[a learned potential, on slabs that it relaxed and DFT didn't] cubic Ba4NaSb3O12 (Im-3m, No. 229): weighted surface energy ⟨γ⟩ from the Wulff construction (slabs optimised with an ML potential, not with DFT) = 1.40 J m-2, area fraction of the dominant facet family in the Wulff shape (MLIP-relaxed slabs, no DFT relaxation) = 36 %, flatness of the equilibrium crystal shape from slabs relaxed with a machine-learning potential rather than DFT = 1, equilibrium morphology elongation (slabs optimised with an ML potential, not with DFT) = 1, Wulff particle sphericity Ψ (surface slabs relaxed by a machine-learning force field, not DFT) = 0.976
[DFT-r2SCAN] orthorhombic FeDy2N3 (Immm, No. 71): modulus of rigidity (G) = 124 GPa, Young modulus = 307 GPa
[DFT-HSE06] monoclinic Pb4SBr6 (Cm, No. 8): computed direct band gap = 3.01 eV
[the study of adsorption in HSE06 (starting from r²SCAN+rVV10's structures)] orthorhombic silver(II) fluoride (AgF2) (Pbcn, No. 60), (1 1 0) face: ΔE_ads(CO) at the HSE06 level = -0.08 eV